When As substituting for Ge (site 2 of 4) in SnSi3Ge4 (R3m) (6.25% As) is calculated with LDA (remark: doubtful), the density of states within about 0.4 eV of the Fermi level is 0.143 states/eV per atom.
We ran PBE on the (110) surface of pyrite-type ZnSe2 (Pa-3) (9.0 Å film) and found that its electron affinity is 4.4 eV.
When the Al2 Cu1 Ru1(110) surface (P4/mmm) (film thickness 4.3 Å) is calculated with PBE, the surface energy is 1.6 J/m².
We ran HSE06@PBE on the Cd1 Pb1 S2(11-20) surface (R-3m) (film thickness 6.0 Å) and found that its computed band gap is 1.1 eV.
We ran PBE on Ge1 Hf1 Si3 Ti1 (C2) and found that its density of states within about 0.2 eV of the Fermi level is 0.333 states/eV per atom.
When Mg2CdO3 (Immm) is calculated with SevenNet-0 (machine-learned potential), the volume is 11 Å³ per atom.
We ran PBE on a film, in (111) orientation, of Cu (≈10 Å thick, Cu → Ni substitution at the outermost Cu sites) and found that its computed band gap is 0.0 eV.
We ran PBEsol on a neutral vacancy on the Ti sublattice in C1 Hf1 N2 Ti2 (I4/mmm) (30-atom simulation cell) and found that its density of states within about 0.4 eV of the Fermi level is 0.277 states/eV per atom.
We ran PET-MAD-S 1.6 (machine-learned potential) on Se at the As position (site 2 of 4) in As4 Ge2 Sr3 (P2_1/c) (1 out of 16) and found that its substitution energy is -1.1 eV.
We ran LDA on Ga at the Si position in C2 Si1 V1 (P3m1) (1 out of 9) (remark: doubtful) and found that its net spin moment of the cell is 4.1 μB.
When the In1 O4 Sc1 Zn1(11-20) surface (R3m) (film thickness 8.5 Å) is calculated with PBEsol, the electron affinity is 3.5 eV.
When the Al1 Ga1 P2(11-20) surface (P3m1) (film thickness 7.7 Å) is calculated with TPSS (remark: doubtful: it includes the strain energy of another functional's geometry), the surface energy is 0.7 J/m².